First-principles data

According to LDA against the same structure, F6KRb2Sc [R3, #146] (compare: structure) has a LDA energy relative to the lower-energy structure reported for its trial of 34 meV per atom.
According to r²SCAN+rVV10, Re5S2Ta8W3 [P4mm, #99] has a formation energy from the elements of -0.45 eV atom⁻¹.
According to r2SCAN, PbHgF6 [R-3] has a net magnetization of 0.00 μ_B/atom.
At the HSE06 level, BeCFLiO3 [P6_3, #173] shows a calculated band gap of 8.10 eV.
According to PBE, Ge2S6Sn [Fdd2, #43] has a calculated E_g (direct) of 2.24 eV.
At the r2SCAN level, B6K [Pm-3m, #221] shows a density of 2.31 g/cm³, an energy above the convex hull of competing phases of -8 meV per atom, an atomisation energy per atom of 5.51 eV atom⁻¹ and a DOS(E_F) of 0.17 per eV per atom. As measured, B6K (Pm-3m) has a density of 2.29 g/cm³ (CaB6 type, cubic, liquid displacement).
According to r²SCAN+rVV10, O12Os2Sr3Tc2 [P-4m2, #115] has a volume per atom of 12.5 Å^3/atom.
At the r²SCAN+rVV10 level, AsCrO3 [P6_322, #182] shows a density of 4.51 g/cm³, an energy above the convex hull of competing phases of -4 meV per atom and an atomisation energy per atom of 4.97 eV atom⁻¹.